First-principles data

Crystal & Symmetry & Case & Functional & Remark & Result \\
\hline
interstitial H in amorphous InGaZnO4 of low density (5.24 g/cm³) & - & charge -1, with H bonded to In at 1.83 Å, Zn at 2.01 Å, and 2.55 Å from the nearest O & DFT-r2SCAN & a learned potential made the glass; this method's wavenumbers just missed their lab check & maximum harmonic vibrational wavenumber of H 1409 1/cm; q$_{Bader}$(H) -0.45 e \\
TiCl$_4$(ad) + H(ad) → TiCl$_3$(ad) + HCl(ad) on TiSi$_2$(021) (C49 phase, Si termination, a < c < b) & - & - & rev-vdW-DF2 & this method puts whole depositions too far uphill; the surface itself rearranges & ΔE$_{rxn}$ (species adsorbed separately) 0.27 eV \\
W(NtBu)2(NMe2)2 adsorbed on bare monoclinic HfO2(-111) & - & coverage 0.57 per nm², intact & r²SCAN+rVV10 & - & shortest N(adsorbate)-Hf(surface) bond length 2.43 Å; shortest W(adsorbate)-O(surface) bond length 2.10 Å; largest Δr(W–N) upon adsorption 0.175 Å; largest Δr(C–N) upon adsorption 0.047 Å; largest Δr(C–H) upon adsorption -0.011 Å \\
an extra Cu atom in amorphous SrTiO3 & - & charge +1, mean over cells & DFT-r2SCAN & a learned potential made the glass & Bader charge of Cu at the transition state of migration 0.66 e; total spin magnetic moment at the top of the migration barrier 0 Bohr magnetons; NN distance of Cu (migration transition state, TS) 1.90 Å; E$_{strain}$(TS) of the amorphous host, migration 1.50 eV \\
ferroelectric LiTaO3 & R3c & interstitial Ru & DFT-HSE06 & a lower state may be missing; less sure for a partly filled d or f shell; the host's gap is unsure; this method missed its lab check & (+4/+3) CTL above the VBM 2.28 eV; (+4/+3) CTL below the CBM 3.20 eV; (+3/+2) CTL above the VBM 2.81 eV; (+3/+2) CTL below the CBM 2.68 eV; (+2/0) CTL above the VBM 4.68 eV; (+2/0) CTL below the CBM 0.81 eV \\
Se-vacancy defect in suspended monolayer GeSe with the puckered, black-phosphorus-like structure & - & - & dielectric-dependent range-separated hybrid r²SCAN & - & preferred charge state when the Fermi level lies at the middle of the band gap 0.00 e; upper limit of the stable charge-state range 1 e; smallest stable q (signed) -2 e \\
isolated neutral Mg–Tl atom pair & - & lowest electronic state found, relative to the separate atoms & scalar-relativistic LDA & not checked against measurements; lacks spin-orbit coupling, which matters here & interaction energy ΔE$_{int}$ at 0.9 Å 195.7 eV; interaction energy ΔE$_{int}$ at 1 Å 125.3 eV; interaction energy ΔE$_{int}$ at 1.1 Å 80.80 eV; interaction energy ΔE$_{int}$ at 1.2 Å 52.97 eV; interaction energy ΔE$_{int}$ at 1.3 Å 35.37 eV; interaction energy ΔE$_{int}$ at 1.4 Å 24.01 eV \\
SiH3OC(CH3)(CHC(CH3)(O)) adsorbed on Ir(211) & - & - & detailed balance with unit sticking on optB88-vdW//rev-vdW-DF2 & the same calculation in rev-vdW-DF2 missed its lab check on binding energies; a lower, chelated state may have been missed; some starts fell apart, so it may be short-lived & log10 of the rate constant for desorption in s⁻¹ at 200 °C -10.3; log10 of the rate constant for desorption in s⁻¹ at 300 °C -5.2; log10 of the rate constant for desorption in s⁻¹ at 400 °C -1.6 \\
Ni substituting for Al at the Σ5 (210)[001] symmetric tilt grain boundary in NiAl with the CsCl structure & - & one antisite atom per 0.73 nm² & DFT-r2SCAN & not checked against measurements; the host has moments that may be an artifact & Rice-Wang strengthening energy per antisite atom (positive = strengthening, negative = embrittling), antisite atom at its most stable site on either fracture surface 0.17 eV; ΔW$_{sep}$ per area (antisite at its most stable site on either fracture surface) 0.04 J/m²; free-surface segregation energy of an antisite atom in NiAl, segregated to its energetically preferred site on either fracture surface (negative if bound) -0.17 eV \\
acid dissociation [Ru(OH)(H$_2$O)$_5$]⁺ ⇌ [Ru(OH)$_2$(H$_2$O)$_4$] + H⁺ in water & - & - & DLPNO-CCSD(T)/CBS//B3LYP-D4 plus ωB97M-V/SMD solvation with no outer waters and a literature proton hydration energy & the same calculation in ωB97M-V/SMD missed its lab check; the method's mean absolute error on like measurements is 4.4 log units & acid dissociation exponent at 25 °C 15.3 \\
zinc-blende gallium phosphide & F$\bar{4}$3m, No. 216 & H interstitial (H$_{\mathrm{i}}$), charge -1, C3v symmetry, local vibrational mode: the 2nd highest of 2, a bend or wag of H across its bond to Ga, 2-fold degenerate & DFT-r2SCAN & - & harmonic wavenumber ν̃ 818 1/cm; vibrational wavenumber in the harmonic approximation using a cell with 64 sites and a single k point 848 1/cm; harmonic LVM frequency ω after D-for-H substitution at the defect 589 1/cm \\
gaseous IrMe2 & - & name: dimethyliridium & ωB97M-V without VV10//ωB97X-D3(BJ) & - & μ$_{tot}$ 0.19 D \\
substitutional Ta on the Li site at the 180° (11$\bar{2}$0) domain wall of LiNbO$_3$ (R3c) & - & the Y wall, charge +4, defect at (0.25, 0.25, 0.25) of the non-polar parent's rhombohedral cell, one defect per 82 Å² of wall & r²SCAN on r²SCAN+rVV10 geometries & not checked against measurements; uncorrected for its images' field, which can attract the wall & magnitude of ΔE between the domains on either side of the wall 0.000 eV \\
Zr at the Σ11 (113)[1-10] symmetric tilt grain boundary in fcc Cu & - & one solute atom per 0.85 nm² & DFT-r2SCAN & only its sign was checked against measurements & ΔW$_{sep}$ per solute atom (Rice-Wang), solute at the most stable site of either fracture surface, negative for embrittlement -0.10 eV; W$_{sep}$(segregated) − W$_{sep}$(clean), solute at the lowest-energy site on either fracture surface -0.02 J/m² \\
gas-phase dissociative ionization e⁻ + SiMe(vinyl) → SiMe + C2H3⁺ + 2 e⁻ & - & - & r²SCAN-D4//ωB97X-D3(BJ) & not checked against measurements & thermodynamic threshold energy at 0 K 12.14 eV \\
the gas-phase reaction Se(SiMe3)2 → Se(SiMe3) + SiMe3 & - & - & ωB97M-V//PBE0-D3(BJ) & - & bond strength as the dissociation enthalpy at T = 298 K 347.3 kJ/mol; ΔG$_r$ at 298 K and 1 bar 292 kJ/mol; ΔG$_r$ at 500 K and 1 bar 252 kJ/mol; ΔG$_r$ at 700 K and 1 bar 213 kJ/mol \\
zinc-blende AlAs & F-43m & F on As's site, neutral, F relaxed off the site, like an interstitial beside a vacancy, 1e20 defects/cm³ & r²SCAN + T-matrix and Boltzmann transport & this method missed its lab check & lattice thermal conductivity κ$_L$ at 300 K for a boundary mean free path of 20 nm 6.24 W/m·K; lattice thermal conductivity κ$_L$ at 300 K for a boundary mean free path of 100 nm 11.7 W/m·K; lattice thermal conductivity κ$_L$ at 300 K for a boundary mean free path of 1000 nm 19.5 W/m·K \\
Ga$_2$O$_3$ (amorphous) & - & O atom (neighbours Ga at 1.87 Å (which has 4 O), Ga at 1.92 Å (5 O), Ga at 2.00 Å (6 O); 2.67 Å from the defect) at an O vacancy (charge +1; the missing O was bonded to 3 Ga; nearest metals Ga at 1.7 Å, Ga at 1.8 Å, Ga at 2.1 Å, Ga at 3.1 Å and Ga at 3.1 Å) & HSE06 on r²SCAN geometries & a learned potential made the glass; this form is never the stable one in HSE06 & l = 0 component of the spin population in the atom's PAW augmentation sphere 0.008 electrons; n$_p$↑ − n$_p$↓ within the atomic PAW sphere 0.044 electrons \\
GeSi$_3$ & P$\bar{4}$m2, No. 115 & Sr incorporated on the Ge sublattice (Sr$_{\mathrm{Ge}}$), an ordered alloy, with the pure elements as reservoirs & DFT-HSE06 & not checked against measurements & formation energy with the Fermi level at midgap 3.43 eV; favoured charge state with the Fermi energy at the middle of the band gap 0.00 e; formation energy at the VBM for charge state +1 3.20 eV; formation energy at the VBM for charge state 0 3.43 eV; formation energy at the VBM for charge state -1 3.93 eV; formation energy at the VBM for charge state -2 4.75 eV \\
Si0.5Ge0.5(100)-(2×1), with one H on each dimer atom & - & Hf atom (in Cl3Hf; bonded to 3 Cl, and to Si of the surface) of the adsorbed product of the step Si-H* + HfCl4 → Si-HfCl3* + HCl, coverage 0.82 per nm² & r²SCAN ΔSCF on r²SCAN+rVV10 geometries & not checked against measurements; one random arrangement of the alloy; the product may have lower forms; less sure for a transition metal in a compound & initial-state term of ΔE$_B$(Hf 4f7/2) relative to Hf attached to 4 Cl in HfCl$_4$ gas -0.51 eV \\
isolated neutral Mg–Re atom pair & - & lowest electronic state found, relative to the separate atoms & scalar-relativistic LDA & not checked against measurements & interaction energy ΔE$_{int}$ at 0.25 Å 8520.4 eV; interaction energy ΔE$_{int}$ at 0.3 Å 5413.3 eV; interaction energy ΔE$_{int}$ at 0.35 Å 3613.2 eV; interaction energy ΔE$_{int}$ at 0.4 Å 2512.6 eV; interaction energy ΔE$_{int}$ at 0.45 Å 1795.5 eV; interaction energy ΔE$_{int}$ at 0.5 Å 1301.8 eV \\
CCHCHCHO(ads) → CCHCHCO(ads) + H(ads) on the Ru(10$\bar{1}$1) surface & - & - & RPBE//rev-vdW-DF2 & - & forward activation barrier from the adsorbed reactant 0.37 eV \\
HCO(ads) → CH(ads) + O(ads) on the Mo(111) surface & - & - & rev-vdW-DF2 & this method missed its lab check & forward activation barrier from the adsorbed reactant 0.42 eV \\
OH-terminated amorphous SiO$_2$ (4.1 OH nm⁻²) & - & tricarbonyl(trimethylenemethane)ruthenium adsorbed on a full inhibitor layer of trimethoxy(propyl)silane (bound by Si(nPr)(OMe)3 + H* → SiC5H13O2* + CH4O; 2.8 per nm²), less one molecule per cell,, 1.45 nm² cell, gas at 10 Pa & transition-state theory on optB88-vdW//r²SCAN+rVV10 & not checked against measurements; one patch of a glass that a learned potential made; the slab has a lower form; with estimated vibrations & log10 of the equilibrium site occupancy (fraction of sites) by the intact molecule at 250 °C, neglecting reactions -4.0 \\